Simulation summary

Calculations on a Zn atom (bonded to 4 O; 2.49 Å from the defect) at an O vacancy holding two H (charge +2; as one H on metal and a hydroxyl; the missing O was bonded to 2 In and 2 Zn; nearest metals In at 2.1 Å, In at 2.1 Å, Zn at 2.2 Å, Zn at 2.5 Å and Ga at 3.4 Å) in non-crystalline InGaZnO4 formed by cooling at 3 kelvin per picosecond with LAK on r2SCAN geometries (remark: such values missed their lab check; a learned potential made the glass) yield a nuclear quadrupole coupling constant C_Q of ⁶⁷Zn of 49.6 MHz. With HSE06 on r2SCAN geometries, we obtain for a Zn atom (with a share of the trapped electrons; neighbours O at 1.88 and 1.95 Å; nearest metal Zn at 2.44 Å; 2.88 Å from the defect) at an O vacancy holding one H (charge -1; as H on metal; the missing O was bonded to 4 Zn; nearest metals Zn at 1.8 Å, Zn at 1.8 Å, Zn at 2.0 Å, Zn at 2.1 Å and Zn at 2.9 Å) in amorphous In-Zn oxide (In:Zn = 1:2) (remark: such values missed their lab check; a learned potential made the glass; it may ionize in a larger cell; metals trap two of the electrons, and in HSE06 such forms are almost never as stable as charge +1) a nuclear quadrupole coupling constant C_Q of ⁶⁷Zn of 47.4 MHz and a quadrupolar asymmetry parameter ηQ of 0.54. With LAK on r2SCAN geometries, we obtain for a Zn atom (with a share of the trapped electrons; neighbours O at 1.95 and 2.04 Å; H at 1.74 Å; nearest metal In at 2.57 Å; 1.15 Å from the defect) at an O vacancy holding one H (charge -1; as H on metal; the missing O was bonded to 1 In and 2 Zn; nearest metals Zn at 1.2 Å, In at 1.8 Å, Zn at 2.0 Å, Zn at 3.2 Å and Zn at 3.3 Å) in amorphous In-Ga-Zn oxide (In:Ga:Zn = 2:1:3) (remark: such values missed their lab check; a learned potential made the glass; it may ionize in a larger cell; metals trap two of the electrons, and in HSE06 such forms are almost never as stable as charge +1) a nuclear quadrupole coupling constant C_Q of ⁶⁷Zn of -17.7 MHz and a quadrupolar asymmetry parameter ηQ of 0.29. Calculations on a Zn atom (bonded to 4 O; 3.81 Å from the defect) at an O vacancy (charge +2; the missing O was bonded to 1 In and 3 Zn; nearest metals Zn at 2.4 Å, In at 2.4 Å, Zn at 2.5 Å, Zn at 2.7 Å and Zn at 2.9 Å) in amorphous indium zinc oxide with an atomic In:Zn ratio of 1:3 with DFT (r2SCAN) (remark: such values missed their lab check; a learned potential made the glass; the sign means little, as η is near 1) yield a nuclear quadrupole coupling constant C_Q of ⁶⁷Zn of -15.2 MHz and a quadrupolar asymmetry parameter ηQ of 0.97. Calculations on a Zn atom (bonded to 4 O; to 5 O without the defect; 2.21 Å from the defect) at an O vacancy (charge 0; the missing O was bonded to 1 In, 1 Ga and 2 Zn; nearest metals In at 1.7 Å, Zn at 1.9 Å, Zn at 2.2 Å, Ga at 2.6 Å and In at 3.6 Å) in amorphous In-Ga-Zn-O (In:Ga:Zn = 3:2:1) with DFT (r2SCAN) (remark: such values missed their lab check; a learned potential made the glass; includes a lasting rearrangement of the glass) yield a nuclear quadrupole coupling constant C_Q of ⁶⁷Zn of 13.3 MHz and a quadrupolar asymmetry parameter ηQ of 0.26. With HSE06 on r2SCAN geometries, we obtain for a Zn atom (with a share of the trapped electrons; neighbours O at 2.03 and 2.05 Å; nearest metal Zn at 2.64 Å; 2.63 Å from the defect) at interstitial H (charge -1; as a hydroxyl; nearest metals Zn at 2.4 Å, Zn at 2.6 Å, Zn at 2.6 Å, Zn at 2.6 Å and Zn at 2.7 Å) in amorphous gallium zinc oxide with an atomic Ga:Zn ratio of 1:2 (remark: such values missed their lab check; a learned potential made the glass; metals trap two of the electrons, and in HSE06 such forms are almost never as stable as charge +1; includes a lasting rearrangement of the glass) a nuclear quadrupole coupling constant C_Q of ⁶⁷Zn of 35.6 MHz and a quadrupolar asymmetry parameter ηQ of 0.47. With DFT (r2SCAN), we obtain for a Zn atom (bonded to 4 O at 1.91 to 2.12 Å) in amorphous In-Ga-Zn oxide (In:Ga:Zn = 5:1:6) (defect-free, quenched sample 7) (remark: such values missed their lab check; a learned potential made the glass) a nuclear quadrupole coupling constant C_Q of ⁶⁷Zn of 42.2 MHz and a quadrupolar asymmetry parameter ηQ of 0.74. Calculations on a Zn atom (bonded to 4 O; 3.90 Å from the defect) at an O vacancy holding one H (charge +1; as H on metal; the missing O was bonded to 1 Ga and 3 Zn; nearest metals Zn at 1.9 Å, Ga at 2.0 Å, Zn at 2.0 Å, Zn at 2.4 Å and Zn at 3.1 Å) in amorphous gallium zinc oxide with an atomic Ga:Zn ratio of 1:5 with DFT (r2SCAN) (remark: such values missed their lab check; a learned potential made the glass) yield a nuclear quadrupole coupling constant C_Q of ⁶⁷Zn of 21.3 MHz and a quadrupolar asymmetry parameter ηQ of 0.23. With HSE06 on r2SCAN geometries, we obtain for a Zn atom (bonded to 5 O at 1.98 to 2.49 Å) in amorphous In-Ga-Zn oxide (In:Ga:Zn = 2:1:2) (defect-free, quenched sample 6) (remark: such values missed their lab check; a learned potential made the glass) a nuclear quadrupole coupling constant C_Q of ⁶⁷Zn of 25.9 MHz. With DFT (r2SCAN), we obtain for a Zn atom (bonded to 4 O; 2.37 Å from the defect) at interstitial H (charge -1; as a hydroxyl; nearest metals Zn at 2.4 Å, Zn at 2.5 Å, Ga at 2.9 Å, Ga at 3.2 Å and In at 3.3 Å) in amorphous In-Ga-Zn-O (In:Ga:Zn = 3:1:2) (remark: such values missed their lab check; a learned potential made the glass; it may ionize in a larger cell; metals trap two of the electrons, and in HSE06 such forms are almost never as stable as charge +1; includes a lasting rearrangement of the glass) a nuclear quadrupole coupling constant C_Q of ⁶⁷Zn of 37.3 MHz and a quadrupolar asymmetry parameter ηQ of 0.56. Calculations on a Zn atom (bonded to 5 O and 1 H; to 5 O without the defect; 2.13 Å from the defect) at interstitial H (charge -1; as H on metal; nearest metals Zn at 1.7 Å, Zn at 1.7 Å, Zn at 2.1 Å, In at 3.4 Å and Zn at 3.5 Å) in amorphous In-Zn oxide (In:Zn = 1:1) with DFT (r2SCAN) (remark: such values missed their lab check; a learned potential made the glass; usually not the lowest form at this charge; includes a lasting rearrangement of the glass) yield a nuclear quadrupole coupling constant C_Q of ⁶⁷Zn of 27.5 MHz and a quadrupolar asymmetry parameter ηQ of 0.40. With DFT (r2SCAN), we obtain for a Zn atom (bonded to 4 O; to 5 O without the defect; 2.22 Å from the defect) at an O vacancy (charge +2; the missing O was bonded to 1 In and 3 Zn; nearest metals Zn at 2.0 Å, Zn at 2.2 Å, Zn at 2.5 Å, In at 2.6 Å and In at 3.3 Å) in amorphous In-Zn oxide (In:Zn = 1:5) (remark: such values missed their lab check; a learned potential made the glass) a nuclear quadrupole coupling constant C_Q of ⁶⁷Zn of 40.2 MHz and a quadrupolar asymmetry parameter ηQ of 0.48.